H3PO4 + Sn(OH)3(NHSnF3) → SnF3(OP(O)(OH)2) + Sn(OH)3(NH2) in water (undissociated molecules at 1 mol/L in pure water, no explicit solvent) was studied in PBE0-D3(BJ)/SMD//B3LYP-D4 (remark: checked against only a few measurements), where its reaction free energy at 25 °C equals 13.0 kJ mol⁻¹.
Ir on Zn's site in wurtzite ZnO (P63mc) (charge +1, spin 1, about Cs symmetry, nucleus: O with 3 Zn at 1.96 to 2.04 Å and 1 Ir at 2.01 Å, 2.01 Å from the atom with the most spin, mean of 2 alike) was studied in r²SCAN on HSE06 geometries, where its N↑ − N↓ in the atom's Voronoi cell equals 0.150 electrons.